Computed values

trigonal Y$_{2}$Pd$_{3}$PtAl$_{2}$ [P3m1]; r²SCAN; number of 3p electrons per aluminum atom in filled states: 2.2; Al 3p-band center vs. E$_{F}$ (occupied states): -3.13 eV
monoclinic V$_{9}$O$_{22}$ [P2$_{1}$/m]; r2SCAN+U; nearest-neighbour V–O distance: 1.55 Å
Cs2LiPO4 [Cmc21]; r²SCAN; linear pressure coefficient of E$_{g}$: 241 meV/GPa; calculated ∂E$_{g}$/∂(ln V): -7.64 eV; calculated dE_g^dir/d ln V: -7.75 eV; bulk modulus (K): 31.7 GPa
WRu3 [Pmm2]; r²SCAN; EFG V$_{zz}$ (W): 8.58 ×10²¹ V/m²; η$_{Q}$(W): 0.12
monoclinic Hg$_{3}$SnTe$_{2}$Cl$_{6}$ [C2/m]; r2SCAN+rVV10 shifted to the HSE06 gap; refractive index at 589 nm normal to the ab plane: 2.27; refractive index n$_{b}$ at 589 nm: 2.52; refractive index along the a axis at 589 nm: 2.83
BaSr3Zn8 [P3m1]; r²SCAN; EFG V$_{zz}$ (Ba): 1.25 ×10²¹ V/m²; η$_{Q}$(Ba): 0.00; Ba quadrupolar coupling constant C$_{Q}$ (absolute value): 7.11 MHz; highest pure quadrupole resonance frequency of barium: 3.56 MHz
rhombohedral CsWCl$_{6}$ [R$\bar{3}$]; r2SCAN+U+rVV10; average Bader volume of Cs: 36.0 Å^3; average Bader volume of W: 11.6 Å^3; average Bader volume of Cl: 29.2 Å^3
rhombohedral Rb$_{4}$MnF$_{6}$ [R$\bar{3}$c]; r2SCAN+U; linear pressure coefficient of E$_{g}$: 105 meV/GPa; calculated ∂E$_{g}$/∂(ln V): -3.23 eV; calculated dE_g^dir/d ln V: -3.16 eV; volume scaling exponent of the magnetic moment: 0.00; bulk modulus (K): 30.7 GPa